| Compound | System | Functional | Remark | Infrared band strength per cell for out-of-plane polarisation [km/mol] |
|---|---|---|---|---|
| (101) surface of α-cristobalite SiO2 with 4.9 Q³ silanols/nm² | band of the bend of CH bonded to two C (mixed with the C-C stretch of CH bonded to two C; the highest in wavenumber of 8 such; one mode per cell) at the reacting site after the step O-H* + SiPh(OMe)3 → O-SiPh(OMe)2* + MeOH, A_cell = 1.6 nm² | DFT (PBEsol) | not checked against measurements; another conformer than in r2SCAN+rVV10; the product may have lower forms | 3.1 |